Calculated properties

According to r²SCAN, MoW2Ni3P3 in Amm2, no. 38 has a mean distance from Mo to its 15 nearest neighbours of 2.763 Å. According to M06, BeHg3S4 in I-42m, no. 121 has a theoretical widest gap near the Fermi level of 2.280 eV and a theoretical gap between filled and empty levels of 2.280 eV. At the r2SCAN+rVV10 level, the (11-20) surface of K2AgCoH6 in P-3m1 (8.4 Å film) shows an electron affinity of 2.3 eV. According to HSE06, the (100) LiVF6 surface in C2/m, no. 12 (11.3 Å slab) has a theoretical smallest direct gap of 4.689 eV. According to vdW-DF2, Ga7Al3 in P-1 (remark: doubtful) has a density of states within about 0.4 eV of the Fermi level of 0.347 states/eV per atom. At the r²SCAN level, the (110) ScHf4Rh5 surface in P4/mmm, no. 123 (4.6 Å slab) shows a mean distance to the nearest neighbour of 2.615 Å, a distance between the film's outermost nuclei of 2.328 Å and a shortest distance between two atoms of 2.582 Å. According to GGA-PBEsol, a Fe_Nb center in A15 Nb3In (sublattice concentration 1/24) has a substitution energy of 0.5 eV. According to HSE06, a P_Nb^{0} center in NbRhP in Pnma, no. 62 (24 atoms per supercell) has a density of states within about 0.4 eV of the Fermi level of 0.372 states/eV per atom. According to r²SCAN, Ge9Si7 in P3m1, no. 156 has a theoretical widest gap near the Fermi level of 0.523 eV and a theoretical gap between filled and empty levels of 0.523 eV. According to MS-PBEl, Ba4Pd8As4BiSb3 in Amm2, no. 38 (remark: doubtful: it includes the strain energy of another functional's geometry) has a formation energy of -0.8 eV/atom. According to rVV10, a Zr_I^{0} center in ZrIBr2 in Amm2, no. 38 (pure-element reservoirs, 32-atom supercell) has a formation energy of 5.2 eV. According to HISS, the (10-10) surface of Ta2W in P-3m1 (7.9 Å film) has a theoretical band gap of 0.0 eV.